* colusite Cu13Ge3MoS16: r2SCAN closest Ge–S contact distance 2.25 Å, closest Cu–S contact distance 2.26 Å, closest Mo–S contact distance 2.27 Å